First-principles data

Crystal, Symmetry, Case, Functional, Remark, Result, expt.
MnFe₄Ge₃, No. 6, -, r2SCAN, -, formation energy -0.01 eV/atom, -
Sm₂FeGe₄ (100) surface, No. 38, -, r2SCAN, -, surface energy 1.06 J/m2, -
Ti₂Sn₃O₁₀, No. 35, -, r2SCAN, -, shear modulus 105 GPa; Young's modulus 271 GPa, -
MnTi3V2(PO4)6, R3, -, derived from the RPA on the spins' coupling (on r2SCAN+U's orbitals), -, lead of the best antiparallel order over parallel spins by the RPA 11 meV per magnetic atom, -
ordered Cd₀.₂Zn₀.₈S (112̄1) surface, No. 156, -, r2SCAN, may be polar, surface energy 0.51 J/m2, -
Bi₂(SeO₃)₂(SeO₄), No. 15, (310)-oriented surface, r2SCAN+rVV10, -, surface energy 0.42 J/m2, -
Fe₆AlGe, No. 123, -, "PBEsol+DMFT at 600 K with a fixed double counting, paramagnetic", -, "paramagnet's gap by DMFT 0.0 eV; mass enhancement by DMFT 4.29; electronic heat capacity coefficient γ by DMFT, per formula unit 251.4 mJ/(mol K²); largest instantaneous local moment along one axis by DMFT 2.27 μB; paramagnet's largest lasting local moment along one axis by DMFT 1.68 μB", -
ThNi₂Al (112̄4) surface, No. 194, non-spin-polarized, r2SCAN, -, work function 3.67 eV, -
GaSI, Pnnm, -, optB86b-vdW, -, volume 31.1 Å³/atom, -
Pd₉Si₂, No. 62, -, r2SCAN, -, volume 14.6 Å³/atom, -
YMn₂GeC, No. 63, -, r2SCAN, -, volume 15.0 Å³/atom, -
Bi₂MgSnO₆, No. 146, -, r2SCAN, -, density 8.17 g/cm³; energy above competing phases 31 meV/atom; cohesive energy 4.44 eV/atom, -
VMn₂B₄, No. 71, -, PBEsol+DMFT at 600 K with a fixed double counting, -, "magnetic ions' share of the states at the poorer edge of the gap by DMFT, taken as 0 if there is no gap or a wide band sets it 0.00 %", -
GaSiO₃, No. 162, -, r2SCAN, -, volume 11.4 Å³/atom, -
BiGeTe₃, No. 162, -, HSE06, -, calculated band gap 0.75 eV, -
tetragonal zirconium oxysulfide, -, -, r2SCAN, -, formation energy -2.77 eV/atom, -
Y₂SeS₂, No. 71, -, r2SCAN, -, formation energy -2.34 eV/atom, -
Zr₂S₃ (001) surface, No. 12, -, r2SCAN, -, surface energy 0.64 J/m2, -
CaSnSe₂, No. 166, -, HSE06, -, calculated least direct gap 1.44 eV, -
CuMg₂GaS₄, No. 121, -, the RPA on the volume (on r2SCAN's orbitals), -, volume by the RPA 20.66 Å³ per atom, -
FeCo3Ni3, R3m, -, r2SCAN, -, calculated band gap 0.00 eV, -
Y2SeS, R3m, -, r2SCAN, -, density 5.28 g/cm³; energy above competing phases -7 meV/atom; cohesive energy 5.58 eV/atom; states at Fermi level 0.12 per eV per atom, -
Hf2ZrO, Cc, -, r2SCAN, -, net magnetic moment 0.00 μB/atom, -
nickelskutterudite (NiAs3), Im-3, -, r2SCAN+rVV10, -, density 6.57 g/cm³; energy above competing phases 20 meV/atom; cohesive energy 3.73 eV/atom; states at Fermi level 0.59 per eV per atom, density 6.43 g/cm³ (skutterudite)
Li₄Fe₇O₁₂, No. 12, -, r2SCAN+U, -, formation energy -1.80 eV/atom, -
ZrGeSb, No. 129, -, r2SCAN, -, density 7.46 g/cm³; energy above competing phases 2 meV/atom; cohesive energy 4.69 eV/atom; states at Fermi level 0.32 per eV per atom, -
orthoferrite TbFeO₃, -, -, r2SCAN+U, -, shear modulus 91 GPa; Young's modulus 237 GPa, -
Mg8PdPt2, C2/m, -, r2SCAN, -, formation energy -0.56 eV/atom, -
ullmannite-type PdSbS, P213, -, r2SCAN, -, volume 20.3 Å³/atom, -
In₂AlN₃, No. 36, -, r2SCAN, -, net magnetic moment 0.00 μB/atom, -
SrAu3Ga4, P4/mmm, (112) surface, r2SCAN, -, surface energy 0.80 J/m2, -
orthorhombic cadmium diphosphide, -, -, a fit to the RPA's screening (on r2SCAN's bands), -, inverse range of the screening 1.21 Å⁻¹, -